Computed values

At the PBEsol level, S-doped wurtzite ZnO (2.08% anion substitution) (stress-free, Zn48O47S cell) (remark: not checked against measurements) shows an electromechanical coupling factor kt² of 6.8 %.

At the r²SCAN+rVV10 level, wurtzite GaN with Mg on 8.33% of the cation sites and Hf on 8.33% of the cation sites ((0001) film at +2% biaxial strain, one quasi-random Ga40Mg4Hf4N48 cell) (remark: not checked against measurements) shows an electromechanical coupling factor kt² of 7.4 %.

According to r²SCAN+rVV10, Sc-substituted wurtzite GaN (25% cation-site substitution) ((0001) film at -1% biaxial strain, one quasi-random Ga36Sc12N48 cell) (remark: not checked against measurements) has an electromechanical coupling factor kt² of 4.7 %.

According to r2SCAN, Ga-substituted wurtzite Al₀.₇₅Sc₀.₂₅N (16.7% cation-site substitution) ((0001) film at -2% biaxial strain, one quasi-random Al28Sc12Ga8N48 cell) (remark: the same calculation in r2SCAN+rVV10 missed its lab check) has an electromechanical coupling factor kt² of 6.0 %.

According to r²SCAN+rVV10, wurtzite AlN with In on 16.7% of the cation sites ((0001) film at -3% biaxial strain, one quasi-random Al40In8N48 cell) (remark: this method missed its lab check) has an electromechanical coupling factor kt² of 2.3 %.

At the PBEsol level, Sc-substituted wurtzite AlN (25% cation-site substitution) ((0001) film at -2% biaxial strain, one quasi-random Al36Sc12N48 cell) (remark: the same calculation in r2SCAN+rVV10 missed its lab check) shows an electromechanical coupling factor kt² of 9.4 %.

At the r²SCAN+rVV10 level, wurtzite GaN with Lu on 16.7% of the cation sites ((0001) film at -3% biaxial strain, one quasi-random Ga40Lu8N48 cell) (remark: not checked against measurements) shows an electromechanical coupling factor kt² of 1.0 %.

At the LDA level, Y-substituted wurtzite Al₀.₆₇Sc₀.₃₃N (8.33% cation-site substitution) ((0001) film at 0% biaxial strain, one quasi-random Al28Sc16Y4N48 cell) (remark: the same calculation in r2SCAN+rVV10 missed its lab check) shows an electromechanical coupling factor kt² of 27.2 %.

At the LDA level, Gd-substituted wurtzite Al₀.₆₇Sc₀.₃₃N (16.7% cation-site substitution) (stress-free, one quasi-random Al24Sc16Gd8N48 cell) (remark: the same calculation in r2SCAN+rVV10 missed its lab check) shows an electromechanical coupling factor kt² of 28.1 %.

According to r2SCAN, wz-AlN containing Mg and Hf at overall cation-site fractions of 25% and 25%, with both dopants limited to every other (0001) cation layer (stress-free, Al24Mg12Hf12N48 cell) (remark: the same calculation in r2SCAN+rVV10 missed its lab check) has an electromechanical coupling factor kt² of 15.7 %.

At the r²SCAN+rVV10 level, ZnO (wurtzite), Al content 12.5% of cation sites, compensating cation vacancies 6.25% of cation sites (stress-free, one quasi-random Zn39Al6O48 cell) (remark: not checked against measurements) shows an electromechanical coupling factor kt² of 10.1 %.

According to LDA, P-doped wurtzite AlN (8.33% anion substitution) (stress-free, Al48P4N44 cell) (remark: the same calculation in r2SCAN+rVV10 missed its lab check) has an electromechanical coupling factor kt² of 7.4 %.

At the r²SCAN+rVV10 level, wurtzite Al₀.₇₅Sc₀.₂₅N alloyed with Zn and Si at 2.08% and 2.08% of the cation sites, respectively (stress-free, one quasi-random Al34Sc12SiZnN48 cell) (remark: this method missed its lab check) shows an electromechanical coupling factor kt² of 14.5 %.

According to r2SCAN, GaN (wurtzite), Ge content 6.25% of cation sites, compensating cation vacancies 2.08% of cation sites (stress-free, one quasi-random Ga44Ge3N48 cell) (remark: not checked against measurements) has an electromechanical coupling factor kt² of 1.5 %.

According to HSE06, wurtzite AlN with Zn on 12.5% of the cation sites and Ti on 12.5% of the cation sites (stress-free, one quasi-random Al36Zn6Ti6N48 cell) (remark: the same calculation in r2SCAN+rVV10 missed its lab check) has an electromechanical coupling factor kt² of 8.5 %.

At the HSE06 level, wurtzite ZnO with Na on 4.17% of the cation sites and Sc on 4.17% of the cation sites (stress-free, one quasi-random Zn44Na2Sc2O48 cell) (remark: not checked against measurements) shows an electromechanical coupling factor kt² of 8.9 %.

According to LDA, wurtzite GaN alloyed with Zn and Ti at 8.33% and 8.33% of the cation sites, respectively ((0001) film at -2% biaxial strain, one quasi-random Ga40Zn4Ti4N48 cell) (remark: not checked against measurements) has an electromechanical coupling factor kt² of 0.9 %.

According to r2SCAN, Gd-substituted wurtzite GaN (16.7% cation-site substitution) ((0001) film at -1% biaxial strain, one quasi-random Ga40Gd8N48 cell) (remark: not checked against measurements) has an electromechanical coupling factor kt² of 2.5 %.

According to r²SCAN+rVV10, wurtzite AlN with Zn on 25% of the cation sites and W on 8.33% of the cation sites (stress-free, one quasi-random Al32Zn12W4N48 cell) (remark: this method missed its lab check; the gap is narrow, which makes responses unsure) has an electromechanical coupling factor kt² of 5.2 %.

At the r²SCAN+rVV10 level, Gd-substituted wurtzite GaN (8.33% cation-site substitution) ((0001) film at +3% biaxial strain, one quasi-random Ga44Gd4N48 cell) (remark: not checked against measurements) shows an electromechanical coupling factor kt² of 6.3 %.

According to LDA, wurtzite AlN alloyed with Ca and Zr at 8.33% and 8.33% of the cation sites, respectively ((0001) film at -2% biaxial strain, one quasi-random Al40Ca4Zr4N48 cell) (remark: the same calculation in r2SCAN+rVV10 missed its lab check) has an electromechanical coupling factor kt² of 5.9 %.

At the LDA level, wurtzite AlN with Er on 25% of the cation sites (stress-free, one quasi-random Al36Er12N48 cell) (remark: the same calculation in r2SCAN+rVV10 missed its lab check) shows an electromechanical coupling factor kt² of 13.9 %.

According to LDA, Lu-substituted wurtzite Al₀.₇₅Sc₀.₂₅N (8.33% cation-site substitution) (stress-free, one quasi-random Al32Sc12Lu4N48 cell) (remark: the same calculation in r2SCAN+rVV10 missed its lab check) has an electromechanical coupling factor kt² of 22.5 %.

At the r²SCAN+rVV10 level, wurtzite GaN with In on 33.3% of the cation sites ((0001) film at -1% biaxial strain, one quasi-random Ga32In16N48 cell) (remark: not checked against measurements) shows an electromechanical coupling factor kt² of 2.0 %.